Computed values

According to DFT (PBEsol), the band of the N-C stretch of CH2 bonded to C and N (mixed with the rock of CH3 bonded to C; C-C stretch of CH3 bonded to C; the lower in wavenumber of 2 such; one mode per cell) at the reacting site after the step Si-H* + Hf(NEtMe)4 → Si-Hf(NEtMe)3* + HNEtMe on Si(100)-(2×1), with one H on each dimer atom (1.2 nm² cell) (remark: not checked against measurements; the product may have lower forms; rough, from few k-points) has an I_IR per cell (in-plane, x + y) of 53 km/mol.
At the RPBE//rev-vdW-DF2 level, the surface reaction SiCl2N(C(CH3)(NCH3))(CH3)(ads) → Me-amd(ads) + SiCl2(ads) on RhSi(011) (MnP structure, Si termination, b < a < c) (Me-amd: N,N'-dimethylacetamidinate) shows an activation energy (E_a) relative to the adsorbed reactant state of 0.65 eV.
According to ωB97X-D3(BJ), gaseous Ta(SiH3)Cl4⁻ (doublet, anion of: tetrachloro(silyl)tantalum) has a minimum Hirshfeld spin population on any Cl atom of 0.01 and a highest Hirshfeld spin population among the chlorine atoms of 0.08.
According to DFT (r2SCAN), Ga on Zn's site in InGaZnO4 [P2/m] (Ga and Zn ordered in rows, charge +1) (remark: such values missed their lab check, which had only other elements) has an initial-state Ga 2p core-level binding energy shift relative to the pristine crystal for an atom 0.0 Å from the defect center of 0.63 eV, an initial-state Ga 2p core-level binding energy shift relative to the pristine crystal for an atom 3.2 Å from the defect center of 0.52 eV, a gallium 2p initial-state chemical shift in binding energy, referenced to the perfect lattice and averaged over the 4 atoms in the lower-valued of 2 distinct sets lying 3.3 Å from the centre of the defect of 0.40 eV, an initial-state chemical shift of the gallium 2p binding energy, referenced to the perfect lattice, for the atom with the higher value of 2 distinct kinds lying 3.3 Å from the centre of the defect of 0.51 eV, a zinc 2p initial-state chemical shift in binding energy, referenced to the perfect lattice and averaged over the 2 atoms in the lower-valued of 2 distinct sets lying 3.3 Å from the centre of the defect of 0.35 eV and an initial-state chemical shift of the zinc 2p binding energy, referenced to the perfect lattice, for the atom with the higher value of 2 distinct kinds lying 3.3 Å from the centre of the defect of 0.47 eV.
At the hybrid DFT (HSE06) level, Zr2Ni7 [C2/m] (r2SCAN structure, axes a < c < b) shows a v_F (Fermi-surface average) of 4.22 ×10⁵ m/s.
At the transition-state theory on RPBE level, a single Ru adatom on fcc Co(111) (remark: the same calculation in r2SCAN+rVV10 missed its lab check on barriers; only a scale, as the barrier is under 3 kT) shows a k_hop per path along the easiest direction (T = 250 °C) of 1.9e+11 s⁻¹ and a k_hop per path along the easiest direction (T = 400 °C) of 3.2e+11 s⁻¹.
According to r2SCAN-D4//ωB97X-D3(BJ), dissociative electron capture by gaseous (SiF3)2O to give SiF3OSiF2⁻ and atomic fluorine (parent molecule: hexafluorodisiloxane) (remark: not checked against measurements) has a reaction threshold energy from thermochemistry at 0 K of 4.37 eV.
At the rev-vdW-DF2 level, an ordered monolayer of the phosphonic acid C2H7O3P (R-PO(OH)2 → RPO3H* + H*, R = ethyl, H* on a surface anion) on bare (0001) surface of α-Al2O3 (packing density 5.11 molecules/nm², 1 per supercell) (remark: this kind of calculation missed its lab check; protons moved, so the layer isn't quite the equation's product; includes a rearrangement of the surface) shows a monolayer height, measured from the uncoated surface's highest atom to the molecules' highest atom with H omitted of 5.0 Å.
At the HSE06-D3(BJ)//r2SCAN+rVV10 level, MoO2Cl2 adsorbed on a full inhibitor layer of hexamethyldisilazane (bound by SiMe3(NHSiMe3) + H* → SiC3H9* + SiC3H11N; 2.8 per nm²), less one molecule per cell, on amorphous SiO2 surface bearing 4.1 OH groups per nm² (1.45 nm² periodic slab model) (remark: not checked against measurements; one patch of a glass that a learned potential made; the slab has a lower form) shows an adsorption energy of the intact molecule, negative when bound of -0.67 eV.
At the scalar-relativistic MP2 level, an isolated K⁰–Ba⁰ atom pair (lowest-energy state found, with respect to the isolated atoms) (remark: not checked against measurements) shows an energy relative to the separated atoms at R = 0.9 Å of 279.2 eV, an energy relative to the separated atoms at R = 1 Å of 195.1 eV, an energy relative to the separated atoms at R = 1.1 Å of 136.0 eV, an energy relative to the separated atoms at R = 1.2 Å of 95.49 eV, an energy relative to the separated atoms at R = 1.3 Å of 68.83 eV and an energy relative to the separated atoms at R = 1.4 Å of 49.89 eV.
According to HSE06 + a hydrogenic model with r2SCAN's band mass, P at an interstitial site (P(i)) in tetragonal rutile SnO2 (remark: a lower state may be missing; the host's gap may be too narrow; this method missed its lab check) has a (2+/3+) triple donor level above the valence band of 2.64 eV, a (2+/3+) triple donor level below the conduction band of 0.22 eV, a (+/2+) double donor level above the valence band of 2.76 eV, a (+/2+) double donor level below the conduction band of 0.10 eV, a (0/+) donor level above the valence band of 2.84 eV and a (0/+) donor level below the conduction band of 0.03 eV.
According to HISS, N on O's site in amorphous In-Ga oxide (In:Ga = 1:1) (at an O site originally bonded to Ga at 1.83 Å, In at 2.09 Å, In at 2.10 Å) (remark: a learned potential made the glass; not checked against measurements, and a related check on crystals missed; one site in one model; includes a lasting rearrangement of the glass) has a (-/+) transition level below the conduction band of 1.69 eV and a (-/+) transition level above the valence band of 1.81 eV.
At the ωB97M-V//PBE0-D3(BJ) level, the gas-phase reaction Ga(mmp) → Ga + mmp (mmp: 1-methoxy-2-methyl-2-propoxo) (remark: not checked against measurements) shows a reaction enthalpy for bond cleavage at 298 K of 420.7 kJ/mol, a Gibbs free energy change of the reaction at 298 K and 1 bar of 381 kJ/mol, a Gibbs free energy change of the reaction at 500 K and 1 bar of 353 kJ/mol and a Gibbs free energy change of the reaction at 700 K and 1 bar of 324 kJ/mol.
According to r2SCAN+rVV10, the reaction Ga* + F* + SiH4(g) → GaH* + SiH3F(g) at a top Ga atom (originally bonded to 3 F and 2 O) on fluorinated (010)-oriented beta-phase Ga2O3, fluorine areal density 11.6×10¹⁴ cm⁻² (in-plane supercell area: 1.37 nm2) (remark: not checked against measurements; a state may be metastable; the surface is metastable, as it has a lower form) has an energy of reaction for ligand uptake of -0.26 eV.
At the DFT (r2SCAN) level, oxygen vacancy near the a-HfO2/a-In3GaZn2O8 interface (site with 3 Ga and 1 Zn neighbors in amorphous In3GaZn2O8, 5.0 Å away from interface 1) (remark: one site in one model; one charge is only metastable; the glass itself may hold the carrier; the defect moves or rebonds away from this site; a lower structure may be missing; the same calculation in HSE06 missed its lab check) shows a +2/0 trap level above the valence band edge of amorphous In3GaZn2O8 of 2.14 eV.
According to r2SCAN-D4/SMD//B3LYP-D4 with 12 explicit outer waters, the aqueous equilibrium [In(H2O)6]³⁺ + C3H5O3⁻ ⇌ [In(C3H5O3)(H2O)4]²⁺ + 2 H2O (ligand, in any protonation state: L-lactate) (remark: the same calculation in ωB97M-V/SMD missed its lab check; the method's mean absolute error on like measurements is 1.9 log units) has a log stability constant (log₁₀ K) at 25 °C of 4.8.
At the transition-state theory on optB88-vdW//r2SCAN+rVV10 level, HfCl4 adsorbed on a full inhibitor layer of CF3COOH (bound by CF3COOH → C2O2F3* + ½ H2; 6.1 per nm²) on clean Cu(111) (1.48 nm² periodic slab model) (remark: not checked against measurements; with estimated vibrations) shows a log10 of the molecular desorption rate constant in s⁻¹ at 150 °C of 12.0 and a log10 of the molecular desorption rate constant in s⁻¹ at 250 °C of 12.8.
According to RPBE//rev-vdW-DF2, SiCl2I2 on tetragonal MoSi2(112) with Si termination (remark: the same calculation in rev-vdW-DF2 missed its lab check; an adsorbate has partly split) has an adsorption energy E_ads (negative = bound) of 0.25 eV and a reaction energy of formation from gaseous HCl, SiH4, HI and H2 of -2.24 eV.
At the HISS level, an O vacancy with 2 Al in place of Zr and Hf beside it near the interface of orthorhombic Hf0.5Zr0.5O2(100) on amorphous SiO2 (0.7 Å into the orthorhombic Hf0.5Zr0.5O2 from interface 1) (remark: one site in one model; shallow levels aren't counted; includes a wider rearrangement of the stack) shows a favoured charge state with the Fermi level at the valence band edge of orthorhombic Hf0.5Zr0.5O2 of 0.00 e and a stable charge state with the Fermi level at the CBM of orthorhombic Hf0.5Zr0.5O2 of -2 e.
According to harmonic transition-state theory on RPBE//rev-vdW-DF2, the reaction HCO* → CO* + H* on Si-terminated C49-TiSi2(021) (axes a < c < b) has a log10 of the rate constant of the forward reaction in s⁻¹ at 200 °C of 2.4, a log10 of the rate constant of the forward reaction in s⁻¹ at 300 °C of 4.3, a log10 of the rate constant of the forward reaction in s⁻¹ at 400 °C of 5.5 and a log10 of the reverse rate constant in s⁻¹ at 300 °C, per site at unit coverages of 1.3.
At the r2SCAN ΔSCF on r2SCAN+rVV10 geometries level, GaN(10-10), with one NH2 on each top Ga and one H on each top N (remark: its lab check passed, but had no case like this) shows a N 1s core-electron binding energy (CEBE) in the slab interior at ~6 Å depth, referred to vacuum and anchored to one measured line of 401.07 eV.
At the DD-RSH-CAM level, Ni on In's site in bixbyite In2O3 [Ia-3] (on the 8a site with 6 O neighbours at a mean 2.18 Å) (remark: this method missed its lab check on levels) shows an E_ZPL (hole capture, initial charge -1) of 1.85 eV, a relaxation energy for hole capture in charge state -1 of 0.99 eV, a ⟨ħω⟩ (h⁺ capture, initial q = -1) of 61 meV, a Huang–Rhys factor S (lower bound, hole capture, q = -1) of 16.3, a classical barrier for nonradiative hole capture in charge state -1 of 0.18 eV and an emission maximum assuming radiative hole capture by a center of charge -1 of 0.86 eV.
According to DFT (PBEsol), an isolated copper adatom on Ru(0001) at full hydrogen coverage of the fcc hollows (no reaction with the surface) (remark: the same calculation in r2SCAN+rVV10 missed its lab check) has an E_b = E_slab + E_atom − E_slab+atom of 2.82 eV.
At the B3LYP-D4/C-PCM level, the second intermediate species formed as H3PO4 splits the gallium–antimony bond of Ga(OH)2(H2O)-SbH2 (a cluster mimicking GaSb) in aqueous solution (3 further explicit waters, etchant at 1 mol/L, a path on which the metal first binds the new group; at this point: with the bond whole and a new group other than water on the metal) shows an internuclear distance of the scissile Ga–Sb bond to the leaving group of 2.659 Å.